Simulation summary

YBiO2Te (P21/m); WC (remark: doubtful: it includes the strain energy of another functional's geometry); E_f -1.9 eV per atom
BaSnCuSe₃ (P2₁/m); PET-OMat-S (machine-learned potential); E_f -0.9 eV per atom
PtCoNi (P3m1); N12; E_f 0.1 eV per atom
Mg₃Cu₄Al (I4/mmm); SOGGA; E_f -0.1 eV per atom